Relaxed structures from a DFT study of Sc on Au's site at the 1/2⟨110⟩ 60° dislocation in Au (Fm-3m)

They can include metastable forms and reference structures, such as a clean host or a free molecule. Learned potentials proposed many of the starting structures, and made any amorphous part.

The defect in the dipole's cell (Au629Sc), relaxed in PBEsol with the first 426 atoms held:
630
Lattice="43.9403 0 -0.7218 1.2405 28.2963 0.7132 0 0 8.6613" pbc="T T T"
Au 30.898 0.944 -0.379
Au 36.045 0.956 -0.277
Au 27.482 3.318 -0.309
Au 32.586 3.256 -0.284
Au 22.343 3.484 -0.265
Au 42.462 10.467 -0.264
Au 44.093 12.923 -0.321
Au 37.706 3.279 -0.156
Au 29.203 5.614 -0.243
Au 34.266 5.583 -0.192
Au 24.117 5.735 -0.234
Au 30.933 7.942 -0.177
Au 25.957 8.037 -0.189
Au 40.888 8.031 -0.162
Au 37.557 10.347 -0.157
Au 39.202 12.779 -0.186
Au 40.848 15.215 -0.201
Au 42.473 17.647 -0.219
Au 41.219 1.049 -0.068
Au 39.33 5.637 -0.109
Au 35.922 7.942 -0.146
Au 32.637 10.303 -0.128
Au 27.719 10.375 -0.126
Au 29.42 12.727 -0.066
Au 34.316 12.698 -0.105
Au 35.974 15.122 -0.09
Au 37.597 17.567 -0.061
Au 42.842 3.41 -0.025
Au 31.095 15.093 -0.016
Au 32.749 17.485 0.031
Au 39.181 20.022 -0.03
Au 34.386 19.933 0.081
Au 32.21 22.332 0.143
Au 37.485 22.38 0.122
Au 33.931 24.628 0.185
Au 3.418 10.666 0.269
Au 39.146 24.696 0.317
Au 30.442 26.945 0.264
Au 35.608 26.94 0.29
Au 1.867 8.208 0.388
Au 1.799 15.387 0.369
Au 40.818 26.998 0.543
Au 42.774 22.468 0.58
Au 0.494 5.775 0.713
Au 44.384 24.811 0.692
Au 2.457 1.239 0.805
Au 4.097 3.591 0.917
Au 33.466 0.942 1.093
Au 28.332 0.979 1.065
Au 7.662 1.351 1.085
Au 30.035 3.273 1.136
Au 35.143 3.259 1.212
Au 24.919 3.391 1.15
Au 19.751 3.582 1.217
Au 31.735 5.588 1.218
Au 26.666 5.664 1.198
Au 21.545 5.822 1.233
Au 5.761 5.899 1.224
Au 43.357 8.107 1.224
Au 40.011 10.398 1.245
Au 41.647 12.837 1.196
Au 43.294 15.285 1.17
Au 38.634 0.983 1.28
Au 9.334 3.659 1.262
Au 14.542 3.7 1.284
Au 36.798 5.597 1.295
Au 16.305 5.97 1.303
Au 33.429 7.931 1.283
Au 28.44 7.978 1.257
Au 38.409 7.977 1.301
Au 23.492 8.119 1.263
Au 18.646 8.322 1.307
Au 30.175 10.324 1.317
Au 35.1 10.313 1.308
Au 36.76 12.731 1.304
Au 38.409 15.168 1.304
Au 40.026 17.601 1.315
Au 41.597 20.023 1.274
Au 43.805 1.14 1.448
Au 40.27 3.332 1.357
Au 41.872 5.698 1.374
Au 11.007 5.981 1.366
Au 9.122 8.33 1.445
Au 13.89 8.419 1.369
Au 31.869 12.694 1.362
Au 33.537 15.089 1.395
Au 35.174 17.517 1.433
Au 10.721 10.801 1.496
Au 36.775 19.988 1.486
Au 4.005 22.616 1.545
Au 2.067 27.171 1.468
Au 5.866 10.718 1.619
Au 7.485 13.149 1.627
Au 9.132 15.587 1.625
Au 32.012 19.907 1.557
Au 7.477 20.34 1.625
Au 34.857 22.341 1.558
Au 31.326 24.63 1.641
Au 5.604 24.982 1.56
Au 7.237 27.334 1.633
Au 4.296 8.295 1.67
Au 4.246 15.476 1.737
Au 5.88 17.917 1.686
Au 2.531 20.204 1.712
Au 40.108 22.419 1.679
Au 36.535 24.66 1.654
Au 33.023 26.926 1.703
Au 0.971 10.565 1.813
Au 2.598 13.026 1.765
Au 0.98 17.745 1.847
Au 38.207 26.967 1.826
Au 41.772 24.726 1.986
Au 43.414 27.073 2.108
Au 1.488 3.501 2.22
Au 3.093 5.848 2.314
Au 5.052 1.319 2.366
Au 30.898 0.944 2.508
Au 36.045 0.956 2.61
Au 10.262 1.38 2.627
Au 27.482 3.318 2.578
Au 32.586 3.256 2.603
Au 22.343 3.484 2.622
Au 6.723 3.623 2.591
Au 29.203 5.614 2.644
Au 42.462 10.467 2.623
Au 44.093 12.923 2.566
Au 44.024 20.101 2.555
Au 37.706 3.279 2.731
Au 11.938 3.695 2.737
Au 17.148 3.66 2.698
Au 34.266 5.583 2.695
Au 24.117 5.735 2.653
Au 18.942 5.908 2.709
Au 30.933 7.942 2.711
Au 35.922 7.942 2.741
Au 25.957 8.037 2.698
Au 40.888 8.031 2.725
Au 21.054 8.219 2.725
Au 37.557 10.347 2.73
Au 39.202 12.779 2.701
Au 40.848 15.215 2.687
Au 42.473 17.647 2.668
Au 41.219 1.049 2.819
Au 39.33 5.637 2.779
Au 8.383 5.939 2.796
Au 13.651 5.997 2.784
Au 11.514 8.386 2.846
Au 16.263 8.397 2.781
Au 32.637 10.303 2.759
Au 27.719 10.375 2.761
Au 29.42 12.727 2.821
Au 34.316 12.698 2.782
Au 35.974 15.122 2.797
Au 37.597 17.567 2.826
Au 42.842 3.41 2.863
Au 13.146 10.839 2.897
Au 31.095 15.093 2.871
Au 32.749 17.485 2.918
Au 39.181 20.022 2.857
Au 1.439 22.538 2.922
Au 3.031 24.902 2.941
Au 6.713 8.3 2.967
Au 8.297 10.752 2.992
Au 9.92 13.196 3.019
Au 34.386 19.933 2.969
Au 32.21 22.332 3.03
Au 37.485 22.38 3.009
Au 6.548 22.679 3.028
Au 4.653 27.264 2.984
Au 5.044 13.1 3.134
Au 6.69 15.538 3.118
Au 8.333 17.971 3.086
Au 4.998 20.283 3.091
Au 33.931 24.628 3.072
Au 8.168 25.039 3.072
Au 3.418 10.666 3.156
Au 3.428 17.845 3.199
Au 39.146 24.696 3.204
Au 30.442 26.945 3.151
Au 35.608 26.94 3.177
Au 9.827 27.364 3.191
Au 1.867 8.208 3.275
Au 1.799 15.387 3.256
Au 40.818 26.998 3.43
Au 42.774 22.468 3.467
Au 0.494 5.775 3.6
Au 44.384 24.811 3.579
Au 2.457 1.239 3.692
Au 4.097 3.591 3.804
Au 33.466 0.942 3.98
Au 28.332 0.979 3.952
Au 7.662 1.351 3.972
Au 30.035 3.273 4.023
Au 24.919 3.391 4.037
Au 35.143 3.259 4.099
Au 19.751 3.582 4.104
Au 9.334 3.659 4.149
Au 31.735 5.588 4.105
Au 26.666 5.664 4.085
Au 21.545 5.822 4.12
Au 5.761 5.899 4.111
Au 28.44 7.978 4.144
Au 43.357 8.107 4.111
Au 40.011 10.398 4.132
Au 41.647 12.837 4.083
Au 43.294 15.285 4.057
Au 38.634 0.983 4.167
Au 40.27 3.332 4.244
Au 14.542 3.7 4.171
Au 36.798 5.597 4.182
Au 16.305 5.97 4.191
Au 33.429 7.931 4.17
Au 38.409 7.977 4.188
Au 23.492 8.119 4.15
Au 18.646 8.322 4.194
Au 30.175 10.324 4.204
Au 35.1 10.313 4.195
Au 31.869 12.694 4.249
Au 36.76 12.731 4.191
Au 38.409 15.168 4.191
Au 40.026 17.601 4.202
Au 41.597 20.023 4.161
Au 43.805 1.14 4.335
Au 41.872 5.698 4.261
Au 11.007 5.981 4.253
Au 9.122 8.33 4.332
Au 13.89 8.419 4.257
Au 33.537 15.089 4.282
Au 35.174 17.517 4.32
Au 10.721 10.801 4.383
Au 32.012 19.907 4.444
Au 36.775 19.988 4.373
Au 34.857 22.341 4.445
Au 4.005 22.616 4.433
Au 5.604 24.982 4.447
Au 2.067 27.171 4.355
Au 5.866 10.718 4.506
Au 7.485 13.149 4.514
Au 9.132 15.587 4.512
Au 7.477 20.34 4.512
Au 31.326 24.63 4.528
Au 36.535 24.66 4.541
Au 7.237 27.334 4.52
Au 4.296 8.295 4.557
Au 4.246 15.476 4.624
Au 5.88 17.917 4.573
Au 2.531 20.204 4.599
Au 40.108 22.419 4.566
Au 33.023 26.926 4.59
Au 0.971 10.565 4.7
Au 2.598 13.026 4.652
Au 0.98 17.745 4.734
Au 38.207 26.968 4.713
Au 41.772 24.726 4.873
Au 43.414 27.073 4.996
Au 1.488 3.501 5.107
Au 3.093 5.848 5.201
Au 5.052 1.319 5.253
Au 30.898 0.944 5.395
Au 44.024 20.101 5.442
Au 36.045 0.956 5.497
Au 10.262 1.38 5.514
Au 27.482 3.318 5.465
Au 32.586 3.256 5.49
Au 22.343 3.484 5.51
Au 6.723 3.623 5.478
Au 29.203 5.614 5.531
Au 24.117 5.735 5.54
Au 42.462 10.467 5.51
Au 44.093 12.923 5.453
Au 37.706 3.279 5.618
Au 11.938 3.695 5.624
Au 17.148 3.66 5.586
Au 34.266 5.583 5.582
Au 18.942 5.908 5.596
Au 30.933 7.942 5.598
Au 35.922 7.942 5.628
Au 25.957 8.037 5.586
Au 40.888 8.031 5.612
Au 21.054 8.219 5.612
Au 32.637 10.303 5.647
Au 37.557 10.347 5.617
Au 27.719 10.375 5.648
Au 39.202 12.779 5.588
Au 40.848 15.215 5.574
Au 42.473 17.647 5.555
Au 41.219 1.049 5.706
Au 39.33 5.637 5.666
Au 8.383 5.94 5.683
Au 13.651 5.997 5.671
Au 11.514 8.386 5.733
Au 16.263 8.397 5.668
Au 29.42 12.727 5.709
Au 34.316 12.698 5.669
Au 35.974 15.122 5.685
Au 37.597 17.567 5.713
Au 39.181 20.022 5.744
Au 42.842 3.41 5.75
Au 13.145 10.839 5.784
Au 31.095 15.093 5.758
Au 32.749 17.485 5.805
Au 1.439 22.538 5.809
Au 3.031 24.902 5.828
Au 6.713 8.3 5.855
Au 8.297 10.752 5.879
Au 9.92 13.196 5.906
Au 34.386 19.933 5.856
Au 32.21 22.332 5.917
Au 37.485 22.38 5.896
Au 6.548 22.679 5.916
Au 4.653 27.264 5.871
Au 3.418 10.666 6.043
Au 5.044 13.1 6.021
Au 6.69 15.538 6.005
Au 8.333 17.971 5.973
Au 4.998 20.283 5.978
Au 33.931 24.628 5.959
Au 8.168 25.039 5.959
Au 30.442 26.945 6.038
Au 1.799 15.387 6.143
Au 3.428 17.845 6.086
Au 39.146 24.696 6.091
Au 35.608 26.94 6.064
Au 9.827 27.364 6.078
Au 1.867 8.208 6.162
Au 40.818 26.998 6.317
Au 42.774 22.468 6.354
Au 0.494 5.775 6.487
Au 44.384 24.811 6.466
Au 2.457 1.239 6.579
Au 4.097 3.591 6.692
Au 28.332 0.979 6.839
Au 33.466 0.942 6.867
Au 7.662 1.351 6.859
Au 30.035 3.273 6.91
Au 24.919 3.391 6.925
Au 43.294 15.285 6.944
Au 35.143 3.259 6.987
Au 19.751 3.582 6.991
Au 9.334 3.659 7.037
Au 31.735 5.588 6.992
Au 26.666 5.664 6.973
Au 21.545 5.822 7.007
Au 5.761 5.899 6.998
Au 28.44 7.978 7.031
Au 23.492 8.119 7.038
Au 43.357 8.107 6.999
Au 40.011 10.398 7.019
Au 41.647 12.837 6.971
Au 41.597 20.023 7.048
Au 38.634 0.983 7.053
Au 40.27 3.332 7.131
Au 14.542 3.7 7.058
Au 36.798 5.597 7.069
Au 41.872 5.698 7.149
Au 11.007 5.981 7.14
Au 16.305 5.97 7.078
Au 33.429 7.931 7.057
Au 38.409 7.977 7.075
Au 18.646 8.322 7.081
Au 13.89 8.419 7.144
Au 30.175 10.324 7.091
Au 35.1 10.313 7.083
Au 31.869 12.694 7.136
Au 36.76 12.731 7.079
Au 38.409 15.168 7.079
Au 40.026 17.601 7.09
Au 43.805 1.14 7.223
Au 9.122 8.33 7.219
Au 33.537 15.089 7.17
Au 35.174 17.517 7.208
Au 2.067 27.171 7.242
Au 10.721 10.801 7.27
Au 32.012 19.907 7.332
Au 36.775 19.988 7.26
Au 34.857 22.341 7.333
Au 4.005 22.616 7.32
Au 5.604 24.982 7.334
Au 4.296 8.295 7.444
Au 5.866 10.718 7.393
Au 7.485 13.149 7.402
Au 9.132 15.587 7.399
Au 7.477 20.34 7.399
Au 31.326 24.63 7.415
Au 36.535 24.66 7.429
Au 7.237 27.334 7.407
Au 2.598 13.026 7.539
Au 4.246 15.476 7.511
Au 5.88 17.917 7.461
Au 2.531 20.204 7.486
Au 40.108 22.419 7.454
Au 33.023 26.926 7.478
Au 0.971 10.565 7.586
Au 0.98 17.745 7.621
Au 38.207 26.967 7.601
Au 41.772 24.726 7.76
Au 43.414 27.073 7.883
Au 1.488 3.502 7.994
Au 5.052 1.319 8.14
Au 3.093 5.848 8.088
Au 44.024 20.101 8.33
Au 10.262 1.38 8.401
Au 6.723 3.623 8.365
Au 11.938 3.695 8.511
Au 17.148 3.66 8.472
Au 18.942 5.908 8.483
Au 21.054 8.219 8.499
Au 8.383 5.939 8.569
Au 13.651 5.997 8.558
Au 11.514 8.386 8.62
Au 16.263 8.397 8.555
Au 6.713 8.3 8.741
Au 13.146 10.839 8.671
Au 1.439 22.538 8.695
Au 3.031 24.902 8.715
Au 8.297 10.752 8.766
Au 9.92 13.196 8.793
Au 6.548 22.679 8.802
Au 8.168 25.039 8.846
Au 4.653 27.264 8.757
Au 5.044 13.1 8.908
Au 6.69 15.538 8.892
Au 8.333 17.971 8.86
Au 4.998 20.283 8.865
Au 3.428 17.845 8.973
Au 9.827 27.364 8.965
Au 25.766 1.052 -0.358
Au 20.598 1.246 -0.285
Au 24.542 12.893 -0.035
Au 26.215 15.232 0.035
Au 21.352 15.452 0.075
Au 27.899 17.572 0.099
Au 23.059 17.784 0.145
Au 29.639 19.94 0.146
Au 24.842 20.13 0.202
Sc 19.927 20.289 0.221
Au 26.923 22.436 0.219
Au 28.717 24.679 0.229
Au 21.736 22.589 0.272
Au 23.531 24.866 0.304
Au 25.279 27.105 0.326
Au 20.11 27.294 0.397
Au 23.182 1.143 1.118
Au 18.012 1.336 1.193
Au 12.847 1.4 1.217
Au 25.276 10.453 1.324
Au 20.419 10.668 1.358
Au 15.573 10.831 1.417
Au 26.977 12.797 1.392
Au 22.11 13.004 1.427
Au 12.357 13.235 1.534
Au 17.24 13.197 1.472
Au 28.653 15.142 1.455
Au 23.785 15.339 1.501
Au 18.918 15.547 1.532
Au 30.322 17.502 1.511
Au 14.023 15.635 1.565
Au 25.479 17.679 1.57
Au 20.622 17.894 1.602
Au 10.789 18.007 1.618
Au 15.715 18.01 1.605
Au 27.255 20.024 1.619
Au 12.454 20.393 1.638
Au 29.556 22.367 1.624
Au 9.08 22.724 1.625
Au 22.389 20.216 1.658
Au 17.45 20.359 1.657
Au 24.32 22.521 1.691
Au 14.141 22.739 1.703
Au 19.211 22.656 1.712
Au 26.114 24.762 1.711
Au 10.731 25.063 1.704
Au 27.857 27.006 1.733
Au 20.949 24.948 1.773
Au 15.84 25.06 1.785
Au 22.687 27.199 1.808
Au 12.407 27.381 1.824
Au 17.541 27.358 1.857
Au 25.762 1.048 2.529
Au 20.599 1.246 2.601
Au 15.426 1.394 2.655
Au 22.844 10.553 2.779
Au 17.997 10.77 2.828
Au 24.542 12.892 2.852
Au 19.677 13.112 2.892
Au 14.798 13.238 2.943
Au 26.217 15.231 2.922
Au 21.359 15.432 2.969
Au 11.576 15.624 3.033
Au 16.473 15.61 2.99
Au 27.9 17.573 2.986
Au 23.056 17.786 3.035
Au 29.646 19.94 3.028
Au 13.251 18.022 3.051
Au 18.171 17.961 3.054
Au 24.859 20.129 3.095
Au 19.931 20.298 3.087
Au 9.957 20.378 3.066
Au 14.934 20.388 3.105
Au 26.923 22.435 3.105
Au 11.61 22.741 3.112
Au 28.718 24.679 3.116
Au 21.76 22.607 3.164
Au 16.672 22.72 3.162
Au 23.525 24.86 3.191
Au 18.386 25.031 3.236
Au 13.288 25.07 3.203
Au 25.271 27.099 3.213
Au 20.11 27.294 3.283
Au 14.973 27.386 3.299
Au 23.183 1.143 4.006
Au 18.014 1.335 4.08
Au 12.847 1.402 4.105
Au 25.275 10.453 4.211
Au 20.418 10.667 4.245
Au 15.572 10.831 4.304
Au 26.978 12.796 4.279
Au 22.114 12.987 4.316
Au 28.654 15.142 4.342
Au 12.357 13.234 4.42
Au 17.239 13.198 4.359
Au 23.788 15.338 4.388
Au 18.92 15.544 4.421
Au 30.324 17.503 4.398
Au 14.025 15.634 4.451
Au 25.479 17.68 4.456
Au 20.623 17.889 4.49
Au 10.79 18.007 4.505
Au 15.712 18.012 4.494
Au 27.277 20.025 4.506
Au 22.404 20.22 4.548
Au 12.433 20.393 4.527
Au 17.443 20.362 4.548
Au 29.555 22.365 4.511
Au 9.078 22.723 4.512
Au 24.328 22.52 4.581
Au 14.141 22.741 4.589
Au 19.205 22.676 4.607
Au 26.116 24.763 4.598
Au 10.73 25.063 4.592
Au 27.858 27.006 4.62
Au 20.947 24.953 4.662
Au 15.838 25.062 4.671
Au 22.687 27.2 4.695
Au 12.406 27.382 4.712
Au 17.531 27.378 4.743
Au 25.762 1.049 5.415
Au 20.599 1.246 5.489
Au 15.428 1.392 5.55
Au 22.845 10.55 5.671
Au 17.997 10.77 5.715
Au 24.542 12.893 5.739
Au 19.677 13.112 5.779
Au 14.798 13.238 5.83
Au 26.218 15.232 5.81
Au 21.358 15.442 5.845
Au 11.576 15.624 5.92
Au 16.473 15.611 5.878
Au 27.9 17.573 5.872
Au 23.055 17.79 5.92
Au 13.251 18.022 5.94
Au 18.172 17.962 5.93
Au 29.646 19.941 5.924
Au 24.86 20.128 5.967
Au 19.931 20.308 6.017
Au 9.957 20.378 5.96
Au 14.935 20.389 5.977
Au 26.923 22.435 5.993
Au 21.761 22.608 6.04
Au 11.61 22.742 5.999
Au 16.673 22.722 6.048
Au 28.719 24.679 6.003
Au 23.526 24.86 6.079
Au 18.384 25.038 6.11
Au 13.288 25.07 6.09
Au 25.271 27.098 6.1
Au 20.11 27.294 6.172
Au 14.973 27.386 6.187
Au 23.183 1.142 6.892
Au 18.012 1.335 6.968
Au 12.847 1.4 6.992
Au 25.276 10.454 7.098
Au 20.419 10.667 7.132
Au 15.573 10.831 7.19
Au 26.977 12.797 7.167
Au 22.11 13.005 7.202
Au 17.24 13.198 7.246
Au 28.653 15.142 7.229
Au 12.356 13.235 7.307
Au 23.785 15.34 7.274
Au 18.918 15.548 7.309
Au 14.024 15.636 7.338
Au 30.322 17.502 7.285
Au 25.479 17.68 7.342
Au 20.62 17.902 7.379
Au 10.788 18.007 7.393
Au 15.717 18.011 7.382
Au 27.255 20.024 7.394
Au 22.394 20.224 7.441
Au 12.454 20.393 7.413
Au 17.451 20.362 7.438
Au 29.556 22.367 7.4
Au 9.08 22.724 7.399
Au 24.322 22.521 7.47
Au 14.142 22.739 7.475
Au 19.21 22.665 7.498
Au 26.116 24.762 7.485
Au 10.732 25.064 7.479
Au 27.858 27.006 7.507
Au 20.95 24.949 7.551
Au 15.839 25.061 7.558
Au 22.686 27.2 7.583
Au 12.406 27.381 7.599
Au 17.541 27.357 7.632
Au 15.429 1.387 8.433
Au 22.843 10.557 8.555
Au 17.997 10.77 8.602
Au 19.677 13.113 8.665
Au 14.794 13.232 8.717
Au 11.576 15.624 8.807
Au 16.467 15.6 8.764
Au 13.251 18.022 8.826
Au 18.181 17.976 8.825
Au 9.964 20.379 8.844
Au 14.951 20.386 8.872
Au 11.611 22.742 8.886
Au 16.666 22.725 8.936
Au 18.394 25.018 9.005
Au 13.29 25.069 8.977
Au 14.974 27.385 9.074

The defect in the perfect supercell (Au242Sc), relaxed in PBEsol with the first 39 atoms held:
243
Lattice="22.5026 0 1.4436 12.5015 21.2157 1.4436 0 0 8.6613" pbc="T T T"
Au 7.501 7.072 1.444
Au 9.168 9.429 1.444
Au 8.334 4.715 2.887
Au 10.001 7.072 2.887
Au 6.667 9.429 2.887
Au 11.668 9.429 2.887
Au 18.336 11.787 2.887
Au 23.336 11.787 2.887
Au 20.002 14.144 2.887
Au 21.669 16.501 2.887
Au 7.501 7.072 4.331
Au 9.168 9.429 4.331
Au 20.836 11.787 4.331
Au 25.836 11.787 4.331
Au 22.503 14.144 4.331
Au 8.334 4.715 5.774
Au 10.001 7.072 5.774
Au 6.667 9.429 5.774
Au 11.668 9.429 5.774
Au 18.336 11.787 5.774
Au 23.336 11.787 5.774
Au 20.002 14.144 5.774
Au 21.669 16.501 5.774
Au 7.501 7.072 7.218
Au 9.168 9.429 7.218
Au 20.836 11.787 7.218
Au 25.836 11.787 7.218
Au 22.503 14.144 7.218
Au 8.334 4.715 8.661
Au 10.001 7.072 8.661
Au 6.667 9.429 8.661
Au 11.668 9.429 8.661
Au 18.336 11.787 8.661
Au 23.336 11.787 8.661
Au 20.002 14.144 8.661
Au 21.669 16.501 8.661
Au 20.836 11.787 10.105
Au 25.836 11.787 10.105
Au 22.503 14.144 10.105
Au 7.504 0.001 1.438
Au 12.501 0 1.444
Au 17.517 -0.001 1.438
Au 19.176 2.346 1.437
Au 4.169 2.358 1.442
Au 9.168 2.358 1.444
Au 14.167 2.356 1.444
Au 5.834 4.714 1.444
Au 10.834 4.714 1.443
Au 15.836 4.716 1.444
Au 12.502 7.071 1.443
Au 17.503 7.073 1.442
Au 14.169 9.428 1.443
Au 10.835 11.786 1.442
Au 15.835 11.789 1.442
Au 12.501 14.146 1.443
Au 14.167 16.502 1.445
Au 2.514 0 1.451
Au 5.021 0 2.888
Au 9.994 0 2.884
Au 14.988 0.001 2.893
Au 20.009 0.002 2.861
Au 1.67 2.353 2.886
Au 6.666 2.358 2.887
Au 11.667 2.357 2.887
Au 16.669 2.357 2.885
Au 21.671 2.358 2.892
Au 3.332 4.714 2.887
Au 13.334 4.713 2.886
Au 18.331 4.729 2.893
Au 23.335 4.713 2.886
Au 5.001 7.072 2.887
Au 15 7.073 2.886
Au 20.003 7.074 2.886
Au 25.004 7.072 2.887
Au 16.668 9.434 2.884
Au 21.67 9.429 2.887
Au 26.671 9.431 2.887
Au 8.334 11.787 2.887
Au 13.336 11.783 2.884
Au 28.338 11.788 2.888
Au 10.001 14.143 2.887
Au 15.004 14.144 2.887
Au 25.003 14.146 2.888
Au 30.004 14.146 2.888
Au 11.674 16.488 2.895
Au 16.669 16.503 2.888
Au 26.67 16.504 2.888
Au 31.672 16.504 2.886
Au 13.335 18.86 2.887
Au 18.336 18.859 2.888
Au 23.335 18.858 2.886
Au 28.34 18.861 2.886
Au 33.332 18.867 2.886
Au 2.513 -0.001 4.325
Au 7.507 0 4.334
Au 12.48 0 4.33
Au 17.5 0.005 4.329
Au 4.166 2.357 4.332
Au 9.166 2.358 4.331
Au 14.169 2.357 4.33
Au 19.163 2.359 4.33
Au 5.833 4.714 4.33
Au 10.834 4.714 4.33
Au 15.834 4.715 4.33
Au 20.832 4.715 4.331
Au 12.501 7.071 4.33
Au 17.495 7.09 4.331
Au 22.503 7.07 4.331
Au 14.168 9.43 4.331
Au 19.17 9.431 4.331
Au 24.17 9.429 4.331
Au 10.834 11.786 4.33
Au 15.836 11.786 4.331
Au 12.508 14.126 4.331
Au 17.503 14.145 4.331
Au 27.503 14.146 4.331
Au 14.169 16.501 4.331
Au 19.17 16.502 4.331
Au 24.17 16.503 4.331
Au 29.172 16.505 4.33
Au 15.834 18.86 4.331
Au 20.837 18.858 4.331
Au 25.837 18.859 4.329
Au 30.835 18.858 4.338
Au 12.502 21.211 4.334
Au 5 0 5.774
Au 9.997 0 5.78
Au 14.987 0 5.767
Au 19.996 -0.001 5.8
Au 1.663 2.355 5.776
Au 6.667 2.358 5.774
Au 11.667 2.357 5.773
Au 16.668 2.357 5.775
Au 21.67 2.359 5.767
Au 3.333 4.713 5.774
Au 13.335 4.713 5.773
Au 18.33 4.729 5.766
Au 23.334 4.712 5.775
Au 5 7.071 5.774
Au 15 7.073 5.774
Au 20.003 7.073 5.774
Au 25.003 7.07 5.774
Au 16.668 9.433 5.778
Au 21.669 9.429 5.774
Au 26.67 9.429 5.774
Au 8.334 11.787 5.774
Au 13.336 11.782 5.777
Au 28.336 11.788 5.774
Au 10.001 14.143 5.775
Au 15.003 14.143 5.774
Au 25.003 14.145 5.774
Au 30.003 14.146 5.774
Au 11.672 16.488 5.768
Au 16.669 16.503 5.775
Au 26.672 16.503 5.774
Au 31.675 16.502 5.774
Au 13.334 18.859 5.776
Au 18.336 18.859 5.774
Au 23.337 18.858 5.774
Au 28.333 18.863 5.775
Au 33.343 18.859 5.775
Au 2.497 0.002 7.217
Au 7.497 0 7.22
Au 12.504 0 7.217
Au 17.508 0.002 7.223
Au 22.488 -0.002 7.223
Au 19.174 2.349 7.219
Au 4.167 2.357 7.218
Au 9.169 2.358 7.217
Au 14.166 2.356 7.215
Au 5.833 4.714 7.218
Au 10.835 4.714 7.217
Au 15.836 4.715 7.216
Au 20.835 4.713 7.219
Au 12.501 7.071 7.217
Au 17.503 7.07 7.218
Au 22.503 7.071 7.217
Au 14.169 9.427 7.219
Au 19.169 9.43 7.219
Au 24.169 9.429 7.217
Au 10.834 11.786 7.218
Au 15.835 11.788 7.218
Au 12.501 14.144 7.219
Au 17.502 14.145 7.218
Au 27.503 14.145 7.218
Au 14.167 16.501 7.217
Au 19.169 16.503 7.218
Au 24.169 16.502 7.218
Au 29.171 16.504 7.219
Au 15.836 18.86 7.217
Au 20.836 18.858 7.217
Au 25.834 18.859 7.22
Au 30.836 18.858 7.213
Au 4.998 0.001 8.662
Au 10.005 0 8.659
Au 15.005 -0.001 8.662
Au 21.66 2.344 8.661
Au 1.665 2.355 8.66
Au 6.67 2.358 8.66
Au 11.668 2.358 8.661
Au 16.663 2.361 8.66
Au 3.333 4.714 8.662
Au 13.336 4.713 8.661
Au 18.338 4.711 8.662
Au 23.344 4.726 8.661
Au 5.001 7.071 8.661
Au 15.002 7.07 8.661
Au 20.004 7.073 8.661
Au 25.01 7.082 8.661
Au 16.669 9.429 8.661
Au 21.67 9.429 8.661
Au 26.674 9.436 8.662
Au 8.334 11.786 8.662
Au 13.335 11.787 8.661
Au 28.34 11.791 8.661
Au 10 14.143 8.661
Au 15.002 14.146 8.661
Au 25.003 14.146 8.661
Au 30.005 14.147 8.661
Au 11.666 16.505 8.661
Au 16.668 16.503 8.662
Au 26.67 16.503 8.661
Au 31.67 16.505 8.664
Au 13.341 18.853 8.662
Au 18.336 18.859 8.661
Au 23.333 18.858 8.662
Au 28.338 18.86 8.662
Au 33.332 18.866 8.668
Au 20.836 4.712 10.102
Au 22.502 7.07 10.105
Au 19.17 9.431 10.104
Au 24.169 9.428 10.105
Au 17.502 14.145 10.105
Au 27.498 14.137 10.105
Au 19.168 16.502 10.105
Au 24.17 16.503 10.105
Au 29.163 16.492 10.105
Au 15.837 18.86 10.107
Au 20.834 18.858 10.105
Au 25.837 18.86 10.105
Au 30.845 18.869 10.103
Sc 32.504 21.212 10.104
Au 34.998 21.211 11.54
